Simulation summary

## β-TeO2 (space group Pbca), Nb on Te's site
r²SCAN+rVV10 with HSE06 band edges results
remark: further charges may be stable
emission FWHM at 300 K for hole capture in charge state -1: 0.54 eV

## MnF3 (space group C2/c), (10-1) slab, F-terminated, with MnF beneath, from the bulk band edges
HSE06 results
E_vac − E_CBM: 6.7 eV

## Zn2TeSe (space group R3m), point defect Li(Zn), position 3a, x/a = 0, y/b = 0, z/c = 0.49
HSE06 results
(0/-1) level relative to the valence band maximum: 0.06 eV
(0/-1) level's depth below the conduction band minimum: 1.48 eV

## FeVO4·H2O (space group P-1), (1-10) slab, terminated by H (out of H2O), with OH (out of H2O) and O beneath, from the bulk band edges
r²SCAN+U results
E_vac − E_CBM: 4.8 eV

## Ca3Gd4O9 (space group R3)
r²SCAN results
mean atomic volume: 16 Å³ per atom

## α-GeTe (space group R3m), point defect La(Ge), at the chemical potential limit most favorable to the defect
r²SCAN+rVV10 with HSE06 band edges results
remark: further charges may be stable
formation energy (EF = Eg/2): 1.67 eV

## MgHf2O5 (space group Cmcm), point defect H(i)
HSE06 results
(+1/-1) level relative to the valence band maximum: 4.34 eV
(+1/-1) level's depth below the conduction band minimum: 2.11 eV

## ErFe2Si2 (space group I4/mmm), (001) slab, Si-terminated, with 2 Fe beneath
r²SCAN results
WF: 4.6 eV

## inverse spinel NiGa2O4 (space group P4122), (110) slab, terminated by a half layer of Ga, with NiGaO4 beneath, from the bulk band edges
HSE06 results
IP: 7.0 eV

## MgZnSe2 (space group Cm), (11-3) slab, MgZnSe2-terminated, with MgZnSe2 beneath, from the bulk band edges
r²SCAN+rVV10 results
E_vac − E_CBM: 3.8 eV

## BaAg2BiP (space group P4/nmm), (100) slab, BaAg2BiP-terminated, with BaAg2BiP beneath
r²SCAN+rVV10 results
WF: 3.6 eV

## C14H12Ag2N8S2 (space group Aea2), point defect V(H), 8b site (0.06, 0.33, 0.52), in equilibrium with the compound's decomposition products
r²SCAN+rVV10 with HSE06 band edges results
remark: further charges may be stable
defect formation energy at the valence band maximum (q = +1): -0.42 eV

## CdGa2I6 (space group R3)
r²SCAN+rVV10 results
energy above the convex hull: 0.0 meV atom⁻¹
cohesive energy Ec: 2.37 eV per atom
D_calc: 4.96 g/cm3
formation energy with SOC: -0.563 eV per atom

## rhombohedral BaTiO3, point defect Cr(i)
DD-RSH-CAM results
free-to-bound emission linewidth at 300 K (electron capture in charge state +3): 0.70 eV

## SrBiO2Br (space group Cmcm), self-trapped electron
r²SCAN results
trapping energy E_trap: 0.17 eV
level depth from the CBM (E_CBM − E): 1.36 eV
distortion energy E_dist: 1.19 eV
barrier height for site-to-site hopping: 0.17 eV

## DyNiBi (space group F-43m), Bi vacancy, in the growth that favours it most
r²SCAN with HSE06 band edges results
defect formation energy at the valence band maximum (q = +1): 3.56 eV
defect formation energy at the valence band maximum (q = 0): 3.60 eV

## Zn0.25Ni0.75O (space group Fm-3m), random substitutional alloy
r²SCAN+U results
mean abs. μ_spin in Ni spheres: 1.67 μB

## Ba2CaSeO6 (space group Fm-3m), (100) slab, CaSeO4-terminated, with O beneath, from the bulk band edges
r²SCAN results
IP: 5.7 eV

## Sr3NF3 (space group Pm-3m), (210) slab, terminated by SrN (out of Sr2NF), with SrF (out of SrF2) and Sr2NF beneath, from the bulk band edges
HSE06 results
IP: 2.5 eV

## SrGe4O9 (space group P321), (10-10) slab, terminated by GeO (out of GeO2), with O (out of GeO2) and O beneath, from the bulk band edges
r²SCAN results
E_vac − E_CBM: 4.3 eV

## AgTi3S6 (space group P-31c), (0001) slab, Ag-terminated, with 3 S beneath
r²SCAN results
WF: 3.1 eV

## Zn2SnSiN4 (space group Pmn21), point defect P(Si)
HSE06 results
(+1/0) level relative to the valence band maximum: 2.52 eV
(+1/0) level's depth below the conduction band minimum: 0.03 eV

## Cu2CdGeSe3S (space group Cm), point defect Ho(Cd), at the chemical potential limit most favorable to the defect
r²SCAN with HSE06 band edges results
defect formation energy at the valence band maximum (q = +1): 0.79 eV
defect formation energy at the valence band maximum (q = 0): 1.80 eV
defect formation energy at the valence band maximum (q = -1): 3.44 eV

## chalcopyrite GaAlN2, point defect V(Ga)^0, Ga-rich growth conditions
r²SCAN results
unrelaxed E_form: 8.02 eV
ΔM_net: 3 μB